At the r2SCAN with independent particles and HSE06's gap level, orthorhombic Ga2Se3 in Imm2 shows a spread of the onset of absorption between polarisations of 0.88 eV, an electronic permittivity by independent particles of 7.03, a limiting solar efficiency of a film 500 nm thick of 18.0 % and an absorption coefficient at 589 nm of 0.97 per μm. In experiments on Ga2Se3 (phase not stated), the electronic permittivity is 8.9.

According to r2SCAN+rVV10 with independent particles and HSE06's gap, InAlTe2ICl in P3m1 has a spread of the onset of absorption between polarisations of 0.82 eV, an electronic permittivity by independent particles of 5.51, a limiting solar efficiency of a film 500 nm thick of 12.1 % and an absorption coefficient at 589 nm of 0.00 per μm.

According to r2SCAN+U with independent particles and r2SCAN+U's gap, perovskite SnMnO3 in Pnma has a spread of the onset of absorption between polarisations of 0.55 eV, an electronic permittivity by independent particles of 4.35, an absorption coefficient at 589 nm of 0.33 per μm and a limiting solar efficiency of a film 50 nm thick of 2.2 %.

At the r2SCAN with independent particles and HSE06's gap level, Mg2AuAlO4 in P2/m shows a spread of the onset of absorption between polarisations of 2.28 eV, an electronic permittivity by independent particles of 4.86, a limiting solar efficiency of a film 500 nm thick of 5.2 % and an absorption coefficient at 589 nm of 0.00 per μm.

According to r2SCAN+U with independent particles and r2SCAN+U's gap, RhVO4 in C2/m has a spread of the onset of absorption between polarisations of 0.28 eV, an electronic permittivity by independent particles of 8.26, an absorption coefficient at 589 nm of 10.58 per μm and a limiting solar efficiency of a film 50 nm thick of 15.9 %.

At the r2SCAN with independent particles and HSE06's gap level, CsHgScSe3 in Cmcm (gap: HSE06, wavelength: 589, thickness: 500) shows a spread of the onset of absorption between polarisations of 0.41 eV, an absorption coefficient at 589 nm of 0.00 per μm, a limiting solar efficiency of a film 500 nm thick of 13.5 % and an electronic permittivity by independent particles of 6.43.

At the r2SCAN with independent particles and HSE06's gap level, InBS2 in I4/mcm shows a spread of the onset of absorption between polarisations of 0.38 eV, an electronic permittivity by independent particles of 7.97, a limiting solar efficiency of a film 500 nm thick of 4.5 % and an absorption coefficient at 589 nm of 0.00 per μm.

According to r2SCAN with independent particles and HSE06's gap, GaO in P6_3/mmc has a spread of the onset of absorption between polarisations of 1.54 eV, an electronic permittivity by independent particles of 4.67, a limiting solar efficiency of a film 500 nm thick of 10.5 % and an absorption coefficient at 589 nm of 0.00 per μm.